Simulation summary

formula; case; method; remark; result
low-cristobalite SiO2(101) carrying 4.9 single (non-geminal) silanols per nm²; reaction O-H* + Hf(NEtMe)4 → O-Hf(NEtMe)3* + HNEtMe (Hf(NEtMe)4 = tetrakis(ethylmethylamido)hafnium), 1.63 nm² slab cell, gas phase at 10 Pa; transition-state theory on ωB97M-V//r2SCAN+rVV10; "r2SCAN+rVV10 missed its lab check on sticking probabilities; an upper limit; no saddle was found"; log10 of the reaction probability at 250 °C 0.0
Mo(110) + (2×1)-O(3-fold hollow) at θ = 1/2; MoF6 adsorbed, simulation cell cross-section 1.12 nm²; r2SCAN+rVV10; "not checked against measurements; includes a rearrangement of the surface"; ΔE_ads for the molecularly adsorbed state (negative = stable) -2.33 eV
clean Ru(0001); "reaction Al(iBu)3 → C12H26Al* + H* (by C-H scission; Al(iBu)3 = triisobutylaluminium) at a full inhibitor layer of aniline (bound by aniline → C6H6N* + ½ H2; 1.9 per nm²), simulation cell cross-section 1.57 nm²"; r2SCAN+rVV10; -; "QTAIM charge of the reacting Ru atom at the transition state 0.06 e; QTAIM charge of the reacting C atom at the transition state -0.15 e; QTAIM charge of the reacting H atom at the transition state -0.02 e"
clean W(110); "reaction MoCl5 → MoCl4* + Cl* at a full inhibitor layer of 1-octanethiol (bound by OctSH → C8H17S* + ½ H2; 6.1 per nm²), simulation cell cross-section 1.48 nm²"; r2SCAN+rVV10; "not checked against measurements; the top may be a constrained point on the way into the layer"; "transition-state energy relative to the separated reactants 3.81 eV; change in transition-state energy due to the inhibitor (inhibited − uninhibited, most favorable site on each) 10.57 eV"
amorphous HfO2 with 6.7 OH per nm²; reaction O-H* + Hf(NEtMe)4 → O-Hf(NEtMe)3* + HNEtMe (Hf(NEtMe)4 = tetrakis(ethylmethylamido)hafnium), 1.19 nm² cell; ωB97M-V//r2SCAN+rVV10; "r2SCAN+rVV10 missed its lab check on barriers; one patch of a glass that a learned potential made"; transition-state energy relative to the separated reactants -2.25 eV
pristine TiN(100); "reaction C4H9S* → C4H9* + S* at a full inhibitor layer of butanethiol (bound by BuSH → C4H9S* + ½ H2; 5.6 per nm²), simulation cell cross-section 1.78 nm²"; transition-state theory on rev-vdW-DF2//r2SCAN+rVV10; "r2SCAN+rVV10 missed its lab check on layers' densities and losses; the loss may only thin the layer; the product can fall back, so it assumes a further step that takes 1 s; the products may lie far above their lowest places; with estimated vibrations"; "common logarithm of the net per-site reaction rate in s⁻¹ at 150 °C, competition from other reactions ignored -25.9; common logarithm of the net per-site reaction rate in s⁻¹ at 250 °C, competition from other reactions ignored -20.9"
hydroxylated w-ZnO(0001) with 5.6 bridging OH nm⁻²; reaction SiMe3(NMe2) → SiMe3* + NMe2* (SiMe3(NMe2) = (dimethylamino)trimethylsilane), simulation cell cross-section 1.08 nm²; HSE06-D3(BJ)//r2SCAN+rVV10; "r2SCAN+rVV10 missed its lab check on barriers; a lower path may exist; an unconfirmed saddle; the polar slab has an unscreened field; the saddle may be that of another motion"; transition-state energy relative to the separated reactants -0.29 eV
amorphous MoO3 with 4.1 OH per nm² (a model of molybdenum's native oxide), carrying the product of O-H* + Ru(EtCp)2 → O-Ru(EtCp)* + EtCpH; reaction Ru(EtCp)* + H2 → RuH(EtCp)* + H* (with that H on an atom that held the fragment), simulation cell cross-section 1.46 nm²; HSE06-D3(BJ)//r2SCAN+rVV10; "not checked against measurements; from a constrained structure, not a true saddle; one patch of a glass that a learned potential made; the reference surface relaxed to a lower form"; "E_TS − E_IS, with the adsorbed state as initial state (IS) 0.68 eV; transition-state energy relative to the separated reactants 0.56 eV"
hydrogen-terminated 4H-SiC(0001) surface with one H bonded to each topmost Si; reaction Si-H* + Ru(PhEt)(Et-chd) → Si-Ru(Et-chd)(PhEt·H)* (Ru(PhEt)(Et-chd) = (1-ethyl-1,4-cyclohexadiene)(ethylbenzene)ruthenium), simulation cell cross-section 0.98 nm²; r2SCAN+rVV10; "not checked against measurements; on the hexagonally stacked one of this polytype's two terraces"; reaction energy to the adsorbed products, relative to the separated reactants 1.74 eV
bare Cu(111); "HfCl4 adsorbed on a full inhibitor layer of isopropanol (bound by iPrOH → C3H7O* + ½ H2; 3.4 per nm²), 1.48 nm² cell"; transition-state theory on r2SCAN+rVV10; "not checked against measurements; the adsorbed precursor has a lower state, perhaps behind a barrier; with estimated vibrations"; decadic logarithm of the molecular desorption rate constant in s⁻¹ at 150 °C 12.5
clean Co(0001); "MoCl5 adsorbed on a full inhibitor layer of ethanol (bound by EtOH → C2H5O* + ½ H2; 5.4 per nm²), 1.47 nm² slab cell, gas phase at 10 Pa"; transition-state theory on optB88-vdW//r2SCAN+rVV10; "not checked against measurements; it binds more strongly between the inhibitors; the adsorbed precursor is ionized, so this holds only at about one per cell; with estimated vibrations"; base-10 logarithm of the equilibrium fractional coverage of the intact adsorbate at 400 °C, without reactions -0.9
non-crystalline RuO2 skin on Ru(0001) carrying 3.8 OH groups per nm² (native oxide of ruthenium, modelled); reaction O-H* + HfCpCl3 → O-Hf(C5H5)Cl2* + HCl (HfCpCl3 = trichloro(cyclopentadienyl)hafnium), simulation cell cross-section 1.57 nm²; rev-vdW-DF2//r2SCAN+rVV10; "not checked against measurements; a structure isn't fully relaxed; its electronic state is in doubt; one patch of a glass that a learned potential made; other bonds change too"; "reaction energy to the adsorbed products, relative to the separated reactants -0.33 eV; product desorption energy 0.22 eV"
GaN(0001), with OH on three in four of the top Ga atoms and H2O on the rest; inhibitor layer of aniline (bound by aniline + OH* → C6H6N* + H2O), 1.05 nm² cell, 1.0 molecules per nm²; r2SCAN+rVV10; "sensitive to the site; some protons have moved; the slab has a lower form; this layer may not form"; "mean nitrogen-gallium bond length to the surface 2.07 Å; mean Bader (QTAIM) charge of a molecule's largest adsorbed fragment 0.14 e; supercell dipole moment change from the uninhibited surface, positive when the positive end points to the vacuum 0.13 e Å"
bare Cu(111) versus α-cristobalite SiO2(101) with 4.9 single silanols per nm²; initial uptake of methoxo(methyl)bis(methylcyclopentadienyl)hafnium with no inhibitor, precursor partial pressure 10 Pa; transition-state theory on r2SCAN+rVV10 (no better than guessing on published processes); "this method missed its lab check on sticking probabilities; first steps on ideal surfaces, not a film's selectivity; the limits are for a further step that takes 1 s or no time; this approach missed its lab check on selectivity; uptake on Cu(111) may be too high"; "lower limit of log10 of the uptake rate on Cu(111) over that on hydroxylated cristobalite (150 °C) -5.1; lower limit of log10 of the uptake rate on Cu(111) over that on hydroxylated cristobalite (250 °C) -4.4; lower limit of log10 of the uptake rate on Cu(111) over that on hydroxylated cristobalite (350 °C) -3.5; upper limit of log10 of the uptake rate on Cu(111) over that on hydroxylated cristobalite (150 °C) 0.1; upper limit of log10 of the uptake rate on Cu(111) over that on hydroxylated cristobalite (250 °C) 0.6; upper limit of log10 of the uptake rate on Cu(111) over that on hydroxylated cristobalite (350 °C) 0.8"
amorphous WO3 with 4.1 OH per nm² (a model of tungsten's native oxide); reaction Mo(PhEt)2 → Mo(PhEt)* + PhEt (Mo(PhEt)2 = bis(ethylbenzene)molybdenum), 1.46 nm² cell, gas at 10 Pa; transition-state theory on rev-vdW-DF2//r2SCAN+rVV10; "this method missed its lab check on sticking probabilities; a lower path may exist; an electron probably moves on adsorption; an upper limit; from a constrained structure, not a true saddle; its electronic state is in doubt; one patch of a glass that a learned potential made; the adsorbed molecule is an ion; with estimated vibrations"; "Arrhenius activation energy referenced to the adsorbed state at 250 °C 1.07 eV; log10(k/s⁻¹) from the adsorbed state at 250 °C 0.8"
Si(100)-(2×1), with one H on each dimer atom; bis(acetylacetonato)dicarbonylruthenium adsorbed, 2.36 nm² cell; r2SCAN+rVV10; -; "change in the cell's dipole moment on adsorption (positive if its positive end points outward) 0.45 e Å; ΔE_ZPE of adsorption 0.01 eV; ΔS_ads (harmonic, 250 °C, 1 bar) -206 J/(mol K)"
unpassivated (010)-oriented NiSi (Pnma axes, with b the smallest lattice constant); reaction Mo(CO)6 → MoC5O5* + CO*, simulation cell cross-section 1.13 nm²; RPBE//r2SCAN+rVV10; "not checked against measurements; the slab has a lower form"; reaction energy to the adsorbed products, relative to the separated reactants -0.08 eV
Ge(100)-(2×1):H with one H per dimer atom; reaction PCl3 → PCl2* + Cl*, simulation cell cross-section 1.28 nm²; HSE06-D3(BJ)//r2SCAN+rVV10; "not checked against measurements; other bonds change too"; reaction energy to the adsorbed products, relative to the separated reactants -0.69 eV
a-Si3N4 with 4.3 F/nm² and 4.3 NH/nm²; "reaction Ru(dmbd)(CO)3 → RuC9H10O3* (in which the surface's Si-N bond parts; Ru(dmbd)(CO)3 = tricarbonyl(2,3-dimethylbutadiene)ruthenium), 1.16 nm² slab cell, gas phase at 10 Pa"; transition-state theory on HSE06-D3(BJ)//r2SCAN+rVV10; "r2SCAN+rVV10 missed its lab check on sticking probabilities; its edge-sharing tetrahedra may be unusually reactive; one patch of a glass that a learned potential made; the slab has a lower form; with estimated vibrations"; log10(k/s⁻¹) from the adsorbed state at 250 °C -9.2
clean a-Al2O3 surface; tetrakis(tert-butoxo)hafnium adsorbed, 1.11 nm² slab cell, gas phase at 10 Pa; transition-state theory on ωB97M-V//r2SCAN+rVV10; "not checked against measurements; crowded by its periodic images; one patch of a glass that a learned potential made"; base-10 logarithm of the equilibrium fractional coverage of the intact adsorbate at 250 °C, without reactions 0.0
clean Pt(111); "reaction Ru(tmm)(CO)3 → C7H5O3Ru* + H* (by C-H scission; Ru(tmm)(CO)3 = tricarbonyl(trimethylenemethane)ruthenium) at a full inhibitor layer of 3-hexyne (bound by hexyne → C6H9* + ½ H2; 3.0 per nm²), simulation cell cross-section 1.67 nm²"; r2SCAN+rVV10; "not checked against measurements; an unconfirmed saddle"; "transition-state energy relative to the separated reactants 2.18 eV; E_TS − E_IS, with the adsorbed state as initial state (IS) 2.83 eV; change in transition-state energy due to the inhibitor (inhibited − uninhibited, most favorable site on each) 5.21 eV"
hydrogen-passivated Si0.5Ge0.5(100)-(2×1) surface with a single H on every dimer atom; SiH3Cl adsorbed, simulation cell cross-section 1.22 nm²; optB88-vdW//r2SCAN+rVV10; "not checked against measurements; one random arrangement of the alloy"; ΔE_ads for the molecularly adsorbed state (negative = stable) -0.35 eV
hydroxylated monoclinic ZrO2 (-111) surface with a bridging OH density of 4.5 nm⁻²; "reaction [C2H5O]* + MoCl5 → Cl* + [C2H5O]MoCl4 at a full inhibitor layer of ethanol (bound by EtOH + OH* → C2H5O* + H2O; 4.5 per nm²), simulation cell cross-section 1.33 nm²"; rev-vdW-DF2//r2SCAN+rVV10; "not checked against measurements; from a constrained structure, not a true saddle; the top may be a constrained point on the way into the layer"; transition-state energy relative to the separated reactants -0.35 eV
amorphous Ta2O5 with 4.7 OH per nm², carrying the product of O-H* + RuCpEt(CO)2 → O-Ru(C5H5)(CO)2* + C2H6; reaction Ru(C5H5)(CO)2* + H2 → RuH(C5H5)(CO)2* + H* (with that H on an atom that held the fragment, and then RuC7H6O2 leaves to the gas), 1.27 nm² cell, gas at 10 Pa; transition-state theory on HSE06-D3(BJ)//r2SCAN+rVV10; "not checked against measurements; one patch of a glass that a learned potential made; the slab has a lower form"; "Arrhenius activation energy referenced to the adsorbed state at 250 °C 1.30 eV; log10(k/s⁻¹) from the adsorbed state at 250 °C -0.9; log10 of the rate constant of the reverse reaction in s⁻¹ at 250 °C -3.2; Arrhenius-form activation energy for release of the gaseous product from the surface at 250 °C 1.10 eV; log10[k_des(product) (s⁻¹)] at 250 °C 8.1; log10 of the reaction probability at 250 °C -13.9"